Simulation summary

Ag3InSn2 [Cmcm, No. 63], (010) surface, t_film = 12.8 Å; LDA; WF 4.48 eV
Pt2PdSn6 [P-3m1, No. 164], (10-10) surface, t_film = 15.7 Å; r²SCAN (remark: doubtful: it includes the strain energy of another functional's geometry); surface energy σ 0.77 J m-2
Sc6ON4 [C2/m, No. 12]; HSE06; atomic volume 12.4 Å³/atom
Nb2AuC [R-3m, No. 166]; LDA; density of electronic states g(E) within roughly 0.4 eV on either side of the Fermi level 0.513 states/eV per atom
NiPd3Au2Zn2 [Fmmm]; PBEsol (remark: doubtful: the cell and its end members may not have kept one structure); ΔE_mix vs. P4/mmm Ni2AuZn and P4/mmm Pd2AuZn 17.88 meV atom⁻¹
MoNiP [Pnma, No. 62]; PBEsol; bulk elastic modulus 262 GPa
BaSr2Ga2Al3 [P6_3/mmc, No. 194], substitutional Tl on the Ga site (Tl_{Ga}), 1-in-8 replacement; HSE03; density of electronic states g(E) within roughly 0.4 eV on either side of the Fermi level 0.349 states/eV per atom
Pd5Zn2Si [Pbam], (100) surface, 8.1 Å film; r2SCAN+D3(BJ); WF 4.46 eV
HfZr2Ti2N5 [I4mm, No. 107], (110) surface, t_film = 8.9 Å; PBEsol; density of electronic states g(E) within roughly 0.2 eV on either side of the Fermi level 0.427 states/eV per atom
Ir3Rh3Pt [R-3], (0001) surface, 8.8 Å film; HSE06; calculated band gap 0.00 eV
BaPd2GeAs [I4/mmm, No. 139], neutral Pd vacancy (V_{Pd}) (5-fold site), 30 atoms per supercell; r²SCAN; density of electronic states g(E) within roughly 0.4 eV on either side of the Fermi level 0.404 states/eV per atom
Hf2SSe3 [P3m1, No. 156], substitutional Ta on the Hf site (Ta_{Hf}) (next to 3 S and 3 Se), 1-in-8 replacement; r2SCAN+D3(BJ) (remark: doubtful); net spin magnetic moment per cell 0.997 μ_B; maximum site-projected spin moment 0.493 μ_B